{"compound": "orthorhombic Si2N2O", "space_group": "Cmc21", "system": "complex of a B substitutional on Si and a P substitutional on Si, charge 0, atom: O with 1 P at 1.48 Å, 1.5 Å from the defect", "method": "HSE06 ΔSCF on r2SCAN geometries", "remark": "such values missed their lab check", "O 1s core-level shift (CLS) referenced to the ideal bulk crystal [eV]": -1.55}
{"compound": "graphite(0001) slab", "system": "one impact of a neutral 5 eV Ar atom, 60° off normal, 0 K slab, initial line of flight 1.79 and 1.37 Å from two outermost-layer C atoms", "method": "RPBE molecular dynamics", "remark": "not checked against measurements; the slab relaxed to another structure in this functional; one trajectory, not a mean", "maximum depth d_max of Ar below the topmost host atom (negative above it) [Å]": -2.29, "greatest recoil energy of any of the slab's atoms [eV]": 0.15}
{"compound": "gas-phase reaction AlH(CH3)Cl → AlHCl + CH3", "method": "a collision-limit estimate on r2SCAN-D4//PBE0-D3(BJ) with Lindemann falloff", "remark": "not checked against measurements", "log10 of the upper-bound rate coefficient in s⁻¹ (300 °C, 100 Pa N2 buffer gas)": -12.4}
{"compound": "gaseous CrBr⁻", "system": "septet, anion of: chromium monobromide", "method": "PBE0-D3(BJ)//ωB97X-D3(BJ)", "remark": "the quintet is spin-contaminated, so the true gap may differ much; a ground state's spin is unsure", "E_elec(S=2) − E_elec(S=3) [eV]": 0.34}